Calculated properties

## CRu3Ti (space group Pm-3m, no. 221), in the unit cell of ZrRu3C
DFT-PBEsol results
density of electronic states g(E) within roughly 0.2 eV on either side of the Fermi level: 0.295 states/eV per atom
ħω_p (directional average): 3.893 eV
ρ × λ (directional average): 16.95 10⁻¹⁶ Ω m²

## GeV2C2Sn (space group P3m1), on the lattice of GeSi2C2Sn
r2SCAN-L results
density of electronic states g(E) within roughly 0.2 eV on either side of the Fermi level: 0.757 states/eV per atom

## A15 Mo3Sn
r2SCAN+SOC results
density of electronic states g(E) within roughly 0.2 eV on either side of the Fermi level: 0.565 states/eV per atom

## Al2HfSi (space group I4/mmm, no. 139)
DFT-r2SCAN results
density of electronic states g(E) within roughly 0.2 eV on either side of the Fermi level: 0.348 states/eV per atom
average electron speed at the Fermi level: 6.375 10⁵ m/s
ħω_p (directional average): 5.255 eV
Drude ħω_p (ab-plane component): 4.978 eV
c-axis unscreened plasma energy: 5.768 eV
ρ × λ (directional average): 12.85 10⁻¹⁶ Ω m²

## AsRhTe (space group Pmn21, no. 31)
r2SCAN-L results
density of electronic states g(E) within roughly 0.2 eV on either side of the Fermi level: 0.117 states/eV per atom

## Ta2Se (space group P4/nmm), +3% biaxial strain in the (001) plane, other dimensions held
SCAN+rVV10 results
density of electronic states g(E) within roughly 0.2 eV on either side of the Fermi level: 0.518 states/eV per atom
strain energy per atom: 36.25 meV atom⁻¹
average in-plane stress (σ_xx + σ_yy)/2 (tensile > 0): 10.06 GPa

## CuLa2Sr (space group P4mm, no. 99)
PBEsol+D3(BJ) results
density of electronic states g(E) within roughly 0.2 eV on either side of the Fermi level: 1.065 states/eV per atom
average electron speed at the Fermi level: 2.955 10⁵ m/s

## AlCoNbNi (space group F-43m, no. 216)
DFT-PBEsol results
density of electronic states g(E) within roughly 0.2 eV on either side of the Fermi level: 0.995 states/eV per atom
average electron speed at the Fermi level: 2.135 10⁵ m/s
electron spin polarization in an energy window around E_F: -22.90 %
maximum spin magnetic moment on a single atom: 0.510 μB

## Al5MoTi2 (space group I4/mmm, no. 139)
SCAN+rVV10 results
density of electronic states g(E) within roughly 0.2 eV on either side of the Fermi level: 0.572 states/eV per atom

## Hf2Rh3Y (space group P4/mmm, no. 123)
SCAN results
density of electronic states g(E) within roughly 0.2 eV on either side of the Fermi level: 0.685 states/eV per atom

## SrCuO2 (space group Cmcm), +3.6% shear strain between [010] and [001]
SG4 results
density of electronic states g(E) within roughly 0.2 eV on either side of the Fermi level: 0.172 states/eV per atom
strain energy per atom: 4.144 meV atom⁻¹
σ_shear: 2.604 GPa

## PdSSnTe3 (space group Cm, no. 8)
BEEF-vdW results
density of electronic states g(E) within roughly 0.2 eV on either side of the Fermi level: 0.484 states/eV per atom

## GeSiW (space group Fdd2, no. 43)
DFT-r2SCAN results
density of electronic states g(E) within roughly 0.2 eV on either side of the Fermi level: 0.371 states/eV per atom
ħω_p (directional average): 3.346 eV
ρ × λ (directional average): 20.34 10⁻¹⁶ Ω m²

## C4TiW3 (space group P-6m2, no. 187)
DFT-HSE06 results
density of electronic states g(E) within roughly 0.2 eV on either side of the Fermi level: 0.243 states/eV per atom
electron spin polarization in an energy window around E_F: 35.50 %
maximum spin magnetic moment on a single atom: 0.355 μB

## B4TaZr (space group P6/mmm, no. 191)
mBEEF results
density of electronic states g(E) within roughly 0.2 eV on either side of the Fermi level: 0.218 states/eV per atom

## HfAlSi (space group P3212)
DFT (LDA) results
density of electronic states g(E) within roughly 0.2 eV on either side of the Fermi level: 0.803 states/eV per atom

## ordered TaW0.5Mo0.5C2 (space group P3m1, no. 156)
DFT-r2SCAN results
density of electronic states g(E) within roughly 0.2 eV on either side of the Fermi level: 0.591 states/eV per atom

## ordered In2S0.5Se0.5Te2 (space group Pm, no. 6)
rVV10 results
density of electronic states g(E) within roughly 0.2 eV on either side of the Fermi level: 0.234 states/eV per atom

## Y2CuAu (space group Fm-3m)
DFT-HSE06 results
density of electronic states g(E) within roughly 0.2 eV on either side of the Fermi level: 0.430 states/eV per atom
average electron speed at the Fermi level: 5.606 10⁵ m/s

## BClLa2 (space group R-3m, no. 166)
AM05 results
density of electronic states g(E) within roughly 0.2 eV on either side of the Fermi level: 0.920 states/eV per atom
average electron speed at the Fermi level: 1.755 10⁵ m/s

## AlCoCuTi (space group F-43m, no. 216), in the unit cell of TiIrCoAl
DFT-HSE06 results
density of electronic states g(E) within roughly 0.2 eV on either side of the Fermi level: 0.320 states/eV per atom
electron spin polarization in an energy window around E_F: -37.09 %
maximum spin magnetic moment on a single atom: 1.851 μB

## Mo4Ti (space group R-3m, no. 166)
DFT-HSE06 results
density of electronic states g(E) within roughly 0.2 eV on either side of the Fermi level: 0.385 states/eV per atom

## LaYCuZn (space group P4mm), on the lattice of LaYAuZn
LAK results
density of electronic states g(E) within roughly 0.2 eV on either side of the Fermi level: 0.952 states/eV per atom
average electron speed at the Fermi level: 2.998 10⁵ m/s

## AsBaPt2 (space group I-42d, no. 122), 1.5 GPa
BEEF-vdW results
density of electronic states g(E) within roughly 0.2 eV on either side of the Fermi level: 0.302 states/eV per atom